First-principles data

We ran rev-vdW-DF2 on MoS₂ [#186] and found that its energy of formation is -0.8 eV/atom. Measurements on MoS2 (P63/mmc) find a formation enthalpy of -275.4 kJ/mol (298 K). When Cr₂AsTe₆ [#162] is calculated with r²SCAN+rVV10, the energy of formation is -0.2 eV/atom. When Co₂Fe₂Ni₃ [#44] is calculated with PBEsol, the energy of formation is 0.0 eV/atom. When Mg3HgS3Se [Amm2] is calculated with PBEsol, the energy of formation is -1.1 eV/atom. We ran PBEsol on LaTlInAsSe4 [P2/m] and found that its energy of formation is -0.7 eV/atom. We ran MACE-MPA-0 (machine-learned potential) on Ga₂Co₃Ni₃ [#47] and found that its energy of formation is -0.2 eV/atom. We ran PET-OMat-S (machine-learned potential) on Zr5Mo2 [I4/mmm] and found that its energy of formation is 0.0 eV/atom. When LiRbCs₄O₂Se [#123] is calculated with SevenNet-l3i5 (machine-learned potential), the energy of formation is -1.1 eV/atom. We ran PBEsol on CrGeO₄ [#113] and found that its energy of formation is -1.9 eV/atom. When MoPbSe₃Te [#6] is calculated with rev-vdW-DF2, the energy of formation is -0.2 eV/atom. We ran r2SCAN on Co6Pt2FeNi [Amm2] and found that its energy of formation is 0.0 eV/atom. When Ba2Ru3O8 [C2/m] is calculated with PBEsol, the energy of formation is -1.6 eV/atom. We ran r²SCAN-L on Ga₃Ta₂ [#2] and found that its energy of formation is -0.1 eV/atom. We ran PBEsol on Al₂GaIn₃As₆ [#8] and found that its energy of formation is -0.3 eV/atom. When HfSnS2Te2 [Imma] is calculated with LDA (remark: doubtful: it includes the strain energy of another functional's geometry), the energy of formation is -0.6 eV/atom. We ran vdW-DF-cx on SnZrHf₂Se₈ [#12] and found that its energy of formation is -1.1 eV/atom. When SnTa₂ZrSe₈ [#10] is calculated with rev-vdW-DF2, the energy of formation is -0.8 eV/atom. We ran LDA on Au₃Ag₂MgCa [#5] (remark: doubtful: it includes the strain energy of another functional's geometry) and found that its energy of formation is -0.5 eV/atom. When AlLiRb₂H₆ [#225] is calculated with SevenNet-l3i5 (machine-learned potential), the energy of formation is -0.2 eV/atom. When AlV₂TiC₂ [#194] is calculated with MS1, the energy of formation is -0.7 eV/atom. We ran PET-OMat-S (machine-learned potential) on BiCoTi₃ [#11] and found that its energy of formation is -0.2 eV/atom. We ran PET-OMat-S (machine-learned potential) on FeMnNbSc [#216] and found that its energy of formation is -0.1 eV/atom. When SnSe [#166] is calculated with PET-MAD-S 1.6 (machine-learned potential) (remark: doubtful: it includes the strain energy of another functional's geometry), the energy of formation is -0.4 eV/atom. In experiments on SnSe (Pnma), the formation enthalpy is -88.7 kJ/mol (298.15 K). We ran PBEsol on ZrIrSi [P21/m] and found that its energy of formation is -1.1 eV/atom.